Simulation summary

At the transition-state theory on r2SCAN+rVV10 level, the reaction O-H* + GeH4 → O-GeH3* + H2 on amorphous SiO2 with 4.1 OH per nm² (1.45 nm² cell, gas at 10 Pa) (remark: not checked against measurements; one patch of a glass that a learned potential made; the slab has a lower form) shows a log10 of the prefactor of desorption of the gaseous product in s⁻¹ (250 °C) of 12.7 and a log10 of the rate constant of desorption of the gaseous product in s⁻¹ (250 °C) of 13.0.